DFT results

Q: What does r2SCAN give for Pt4In [I4/m]?
A: The unscreened plasma energy of free electrons is 3.98 eV, the least unscreened plasma energy over polarisations is 3.81 eV, the lowest plasmon is 22.93 eV, the plasmonic quality −ε1/ε2 at 633 nm is 0.36, the sunlight absorbed by an opaque piece is 35 % and the daylight through a 10 nm film is 18 %.

Task: estimate the r2SCAN result for LaCu2Al2 [I4/mmm].
Answer: unscreened plasma energy of free electrons 5.26 eV, least unscreened plasma energy over polarisations 5.14 eV, lowest plasmon 13.03 eV, plasmonic quality −ε1/ε2 at 633 nm 0.41, sunlight absorbed by an opaque piece 38 % and daylight through a 10 nm film 37 %

Task: estimate the r2SCAN result for Sc₂Rh₂In₃ [C2/m].
Answer: unscreened plasma energy of free electrons 3.80 eV, least unscreened plasma energy over polarisations 3.20 eV, lowest plasmon 12.62 eV, sunlight absorbed by an opaque piece 45 %, daylight through a 10 nm film 28 % and width of hyperbolic range 0.00 eV

Task: estimate the r2SCAN result for Ti₃Nb₂Rh [Cmmm].
Answer: unscreened plasma energy of free electrons 4.05 eV, least unscreened plasma energy over polarisations 3.83 eV, lowest plasmon 10.32 eV, plasmonic quality −ε1/ε2 at 633 nm 0.15, sunlight absorbed by an opaque piece 34 % and daylight through a 10 nm film 16 %

Task: estimate the r2SCAN result for Ca₂Ir₃PdAs₄ [P-4m2].
Answer: unscreened plasma energy of free electrons 3.92 eV, least unscreened plasma energy over polarisations 2.23 eV, lowest plasmon 18.33 eV, plasmonic quality −ε1/ε2 at 633 nm 0.52, sunlight absorbed by an opaque piece 43 % and daylight through a 10 nm film 45 %

Q: What does r²SCAN+rVV10 give for La₃GaN [Imma]?
A: The unscreened plasma energy of free electrons is 3.28 eV, the lowest plasmon is 11.34 eV, the plasmonic quality −ε1/ε2 at 633 nm is 0.22, the sunlight absorbed by an opaque piece is 45 %, the daylight through a 10 nm film is 29 % and the width of hyperbolic range is 0.00 eV.

Task: estimate the r2SCAN result for Ni₂PtCu₂Zn₂ [C2/m].
Answer: unscreened plasma energy of free electrons 5.25 eV, least unscreened plasma energy over polarisations 5.17 eV, plasmonic quality −ε1/ε2 at 633 nm 0.41, sunlight absorbed by an opaque piece 33 %, daylight through a 10 nm film 23 % and width of hyperbolic range 0.00 eV

Q: What does r2SCAN give for La₄RuSn₂ [C2/m]?
A: The unscreened plasma energy of free electrons is 2.36 eV, the least unscreened plasma energy over polarisations is 2.06 eV, the lowest plasmon is 11.69 eV, the sunlight absorbed by an opaque piece is 47 %, the daylight through a 10 nm film is 24 % and the width of hyperbolic range is 0.00 eV.